First-principles data

We ran r²SCAN on MoRuB (Pnma) (remark: metallic, and in good metals electrons carry most of the heat) and found that its bulk over shear modulus is 2.03, its longitudinal sound speed is 7.15 km/s, its transverse sound speed is 3.90 km/s, its mean sound speed is 4.35 km/s, its Debye temperature is 571 K and its minimum lattice thermal conductivity is 1.6 W/(m K).
We ran r²SCAN on K$_2$NbF$_7$ (No. 14) and found that its bulk over shear modulus is 2.00, its longitudinal sound speed is 3.76 km/s, its transverse sound speed is 2.06 km/s, its mean sound speed is 2.30 km/s, its Debye temperature is 274 K and its minimum lattice thermal conductivity is 0.70 W/(m K).
We ran r²SCAN+U on NiVF$_6$ (No. 2) and found that its bulk over shear modulus is 0.89, its longitudinal sound speed is 4.50 km/s, its transverse sound speed is 3.02 km/s, its mean sound speed is 3.30 km/s, its Debye temperature is 429 K and its minimum lattice thermal conductivity is 1.1 W/(m K).
We ran r²SCAN on Al$_4$CON$_2$ (No. 121) and found that its bulk over shear modulus is 1.70, its longitudinal sound speed is 10.3 km/s, its transverse sound speed is 5.92 km/s, its mean sound speed is 6.57 km/s, its Debye temperature is 885 K and its minimum lattice thermal conductivity is 2.5 W/(m K).
When La$_{12}$ScMg$_3$ (No. 123) is calculated with r²SCAN (remark: metallic, and in good metals electrons carry most of the heat), the bulk over shear modulus is 1.39, the longitudinal sound speed is 3.17 km/s, the transverse sound speed is 1.92 km/s, the mean sound speed is 2.12 km/s, the Debye temperature is 194 K and the minimum lattice thermal conductivity is 0.37 W/(m K).
We ran r²SCAN+rVV10 on HgSnSe (No. 63) (remark: metallic, and in good metals electrons carry most of the heat) and found that its bulk over shear modulus is 2.27, its longitudinal sound speed is 2.30 km/s, its transverse sound speed is 1.21 km/s, its mean sound speed is 1.36 km/s, its Debye temperature is 134 K and its minimum lattice thermal conductivity is 0.29 W/(m K).
When CrZr2Se4 (C2/m) is calculated with r²SCAN (remark: metallic, and in good metals electrons carry most of the heat), the bulk over shear modulus is 1.52, the longitudinal sound speed is 4.30 km/s, the transverse sound speed is 2.54 km/s, the mean sound speed is 2.82 km/s, the Debye temperature is 299 K and the minimum lattice thermal conductivity is 0.66 W/(m K).
When Eu$_2$MgSi$_2$O$_7$ (No. 113) is calculated with r²SCAN, the bulk over shear modulus is 2.05, the longitudinal sound speed is 5.62 km/s, the transverse sound speed is 3.05 km/s, the mean sound speed is 3.41 km/s, the Debye temperature is 424 K and the minimum lattice thermal conductivity is 1.1 W/(m K).
We ran r²SCAN on Mg5Ag6Ge (Immm) (remark: metallic, and in good metals electrons carry most of the heat) and found that its bulk over shear modulus is 3.27, its longitudinal sound speed is 3.97 km/s, its transverse sound speed is 1.85 km/s, its mean sound speed is 2.08 km/s, its Debye temperature is 237 K and its minimum lattice thermal conductivity is 0.62 W/(m K).
When ScFeZn$_{11}$ (No. 12) is calculated with r²SCAN (remark: metallic, and in good metals electrons carry most of the heat), the bulk over shear modulus is 2.04, the longitudinal sound speed is 4.77 km/s, the transverse sound speed is 2.60 km/s, the mean sound speed is 2.90 km/s, the Debye temperature is 353 K and the minimum lattice thermal conductivity is 0.93 W/(m K).
We ran r²SCAN+rVV10 on C$_{14}$H$_6$K$_2$O$_{18}$Tb$_2$ (No. 2) and found that its bulk over shear modulus is 2.29, its longitudinal sound speed is 4.41 km/s, its transverse sound speed is 2.32 km/s, its mean sound speed is 2.59 km/s, its Debye temperature is 342 K and its minimum lattice thermal conductivity is 0.99 W/(m K).
We ran r²SCAN+U on Sr$_5$Ca$_3$Mn$_5$Ti$_3$O$_{24}$ (No. 1) and found that its bulk over shear modulus is 1.84, its longitudinal sound speed is 7.94 km/s, its transverse sound speed is 4.45 km/s, its mean sound speed is 4.95 km/s, its Debye temperature is 661 K and its minimum lattice thermal conductivity is 1.9 W/(m K).